LAK ΔSCF on r²SCAN geometries gives an In atom (neighbours O at 2.07, 2.14, 2.32 and 2.52 Å; H at 1.69 Å; nearest metal Zn at 3.17 Å; 1.69 Å from the defect) at an O vacancy holding two H (charge 0; as two H on metals; the missing O was bonded to 2 In and 2 Zn; nearest metals In at 2.0 Å, Zn at 2.2 Å, In at 2.3 Å, Zn at 2.5 Å and Zn at 3.5 Å) in amorphous InGaZnO4 of low density (5.53 g/cm³) (remark: not checked against measurements; a learned potential made the glass) a ΔBE(In 3d) relative to the In mean in the defect-free film of 0.02 eV.